Within r²SCAN, Ca3Pt2Si4 (space group C2/m) is found to have a calculated band gap including spin-orbit coupling of 0.00 eV.
Within r²SCAN, Ni12SnB5 (space group Immm) is found to have a hyperbolic bandwidth of 0.00 eV and an interband ε2 averaged over 800–2500 nm of 54.
La3GeS2 (space group P-3m1) was studied in r2SCAN+rVV10, where its nearest-neighbour La–S distance equals 2.96 Å and its nearest-neighbour La–Ge distance equals 3.01 Å.
Ti2NiIr2AuAl2 (space group P-4m2) was studied in r²SCAN, where its ρλ figure of merit along the worst transport axis equals 65.7 ×10⁻¹⁶ Ω m² and its spin polarisation of the current equals -6 %.
Within r2SCAN shifted to the HSE06 gap, La2ZrN2S2 (space group I4/mmm) is found to have a n(E ⊥ c) at 589 nm of 2.88 and a nc(589 nm) of 3.02.
Within r2SCAN+U, Mn2Nb3VO12 (space group Pc) is found to have a m* of holes at 9° from the a-axis of 6.4 m_0, a mh* along b of 14 m_0 and a mh at 9° to the (001) plane normal of 15 m_0.
Within r²SCAN, SrHf7O15 (space group P1) is found to have a heat of formation of -3.7 eV/atom.
Within r²SCAN, PtAu3Zn8 (space group Fmmm) is found to have a shear modulus μ of 12.6 GPa, a Young's modulus of 35.7 GPa, a Poisson ratio of 0.42, a ρ of 10.5 g/cm³, an inverse volume compressibility of 43.4 GPa and an elastic anisotropy index Aᵁ of 4.5.
YNi4Al (space group Cmmm) was studied in r²SCAN, where its 450 nm reflectance equals 55 %, its 550 nm reflectance equals 62 %, its 633 nm reflectance equals 63 % and its 650 nm reflectance equals 64 %.
Within r2SCAN+rVV10, CuMgScTe3 (space group P21/m) is found to have a mean Cu Bader volume of 14.5 Å^3, a mean Mg Bader volume of 7.2 Å^3, a mean Sc Bader volume of 11.7 Å^3 and a mean Te Bader volume of 39.2 Å^3.
K2CuAuBr6 (space group I4/mmm) was studied in r2SCAN+rVV10, where its electron effective mass for density of states calculations equals 1.6 m_0, its CB effective density of states at 300 K equals 5.1e+19 cm^-3, its energy of the next conduction band above the lowest one equals 2.73 eV, its hole effective mass equals 0.26 m_0, its valence band DOS mass equals 0.87 m_0 and its valence band effective density of states Nv at 300 K equals 2e+19 cm^-3.
La2Ni4InSb3 (space group P-4m2) was studied in r²SCAN, where its bare conduction-electron plasma energy Ep equals 3.98 eV, its lowest principal unscreened plasma frequency equals 3.31 eV, its lowest plasmon frequency equals 14.51 eV, its solar absorptance of an opaque sample equals 49 %, its visible light transmittance of a 10 nm film equals 33 % and its hyperbolic bandwidth equals 0.00 eV.
Within r²SCAN, Y2TaPt4Ga3 (space group P-4m2) is found to have an electric field gradient Vzz at Y of -3.54 ×10²¹ V/m² and an EFG asymmetry (Y) of 0.67.
Within r2SCAN+rVV10, Rb2MgHgI6 (space group P1) is found to have an E_hull of 52 meV/atom, a cohesive energy of 2.41 eV/atom, a ρ of 4.68 g/cm³ and a formation energy per atom including spin-orbit coupling of -1.104 eV/atom.
Within r2SCAN+rVV10, Sr2InBiN (space group P4/mmm) is found to have a per-atom electron population of the occupied In(5s) states of 1.4, an In 5s-band center vs. EF (occupied states) of -5.08 eV, a per-atom electron population of the occupied In(5p) states of 1.5, an In 5p-band center vs. EF (occupied states) of -2.86 eV, a per-atom electron population of the occupied Bi(6s) states of 1.8 and a Bi 6s-band center vs. EF (occupied states) of -10.58 eV.
Within r²SCAN, Ca2AuGa7 (space group P4mm) is found to have a plasma frequency ωp of 4.95 eV, a root mean square (RMS) electron velocity on the Fermi surface of 9.52 ×10⁵ m/s, a ρ·λ of 20.1 ×10⁻¹⁶ Ω m², a min. plasma freq. of 1.92 eV, a ħω_p (max) of 5.91 eV and a resistivity scaling figure of merit ρλ for the best axis of 14.3 ×10⁻¹⁶ Ω m².